Q: What does r²SCAN+rVV10 give for a free-standing (100) slab of antipolar orthorhombic (Pbca) HfO$_2$ with 6 cation layers (top and bottom surfaces each with 1 NH$_3$ added per 26 Å², Miller indices of the 10.0 × 5.2 × 5.0 Å cell) (remark: not checked against measurements)?
A: The ⟨q$_{Bader}$⟩ of cations in cation layer 1 (surface layer = 1, average of both faces) is 2.58 e, the ⟨q$_{Bader}$⟩ of cations in cation layer 2 (surface layer = 1, average of both faces) is 2.65 e and the ⟨q$_{Bader}$⟩ of cations in cation layer 3 (surface layer = 1, average of both faces) is 2.66 e.